Computed values

Ag₃Al (space group Imm2) by DFT (r2SCAN) -> spectral reflectance R(λ) at 450 nm 65 %, spectral reflectance R(λ) at 550 nm 61 %, spectral reflectance R(λ) at 633 nm 75 %, spectral reflectance R(λ) at 650 nm 76 %
TaPt2Se3 (space group P21/m) by r²SCAN+rVV10 -> spectral reflectance R(λ) at 450 nm 42 %, spectral reflectance R(λ) at 550 nm 39 %, spectral reflectance R(λ) at 633 nm 38 %, spectral reflectance R(λ) at 650 nm 38 %
Sr₂IrPd₃Ga₄ (space group P4̄m2) by DFT (r2SCAN) -> spectral reflectance R(λ) at 450 nm 56 %, spectral reflectance R(λ) at 550 nm 67 %, spectral reflectance R(λ) at 633 nm 68 %, spectral reflectance R(λ) at 650 nm 69 %
Ru₂MnAl (space group Fm3̄m) by DFT (r2SCAN) -> spectral reflectance R(λ) at 450 nm 57 %, spectral reflectance R(λ) at 550 nm 56 %, spectral reflectance R(λ) at 633 nm 59 %, spectral reflectance R(λ) at 650 nm 59 %
Ca₂Ir₅SnSi₂ (space group P4/mbm) by DFT (r2SCAN) -> spectral reflectance R(λ) at 450 nm 45 %, spectral reflectance R(λ) at 550 nm 59 %, spectral reflectance R(λ) at 633 nm 59 %, spectral reflectance R(λ) at 650 nm 59 %
Y₃Cu₇Al₂ (space group R3̄m) by DFT (r2SCAN) -> spectral reflectance R(λ) at 450 nm 41 %, spectral reflectance R(λ) at 550 nm 61 %, spectral reflectance R(λ) at 633 nm 66 %, spectral reflectance R(λ) at 650 nm 66 %
YNi₆Si₄ (space group P6̄m2) by DFT (r2SCAN) -> spectral reflectance R(λ) at 450 nm 43 %, spectral reflectance R(λ) at 550 nm 49 %, spectral reflectance R(λ) at 633 nm 50 %, spectral reflectance R(λ) at 650 nm 50 %
YCo₂P₂ (space group P3̄m1) by DFT (r2SCAN) -> spectral reflectance R(λ) at 450 nm 41 %, spectral reflectance R(λ) at 550 nm 52 %, spectral reflectance R(λ) at 633 nm 54 %, spectral reflectance R(λ) at 650 nm 55 %
Mg2CuSi (space group Amm2) by DFT (r2SCAN) -> spectral reflectance R(λ) at 450 nm 67 %, spectral reflectance R(λ) at 550 nm 64 %, spectral reflectance R(λ) at 633 nm 59 %, spectral reflectance R(λ) at 650 nm 58 %
Ho3Ir3Ga8 (space group Immm) by DFT (r2SCAN) -> spectral reflectance R(λ) at 450 nm 48 %, spectral reflectance R(λ) at 550 nm 51 %, spectral reflectance R(λ) at 633 nm 49 %, spectral reflectance R(λ) at 650 nm 49 %
Sc₆Ge₂BiTe₃ (space group C2/m) by DFT (r2SCAN) -> spectral reflectance R(λ) at 450 nm 40 %, spectral reflectance R(λ) at 550 nm 39 %, spectral reflectance R(λ) at 633 nm 43 %, spectral reflectance R(λ) at 650 nm 44 %
Ta₈Al₇ (space group P4₂/mnm) by DFT (r2SCAN) -> spectral reflectance R(λ) at 450 nm 55 %, spectral reflectance R(λ) at 550 nm 56 %, spectral reflectance R(λ) at 633 nm 57 %, spectral reflectance R(λ) at 650 nm 57 %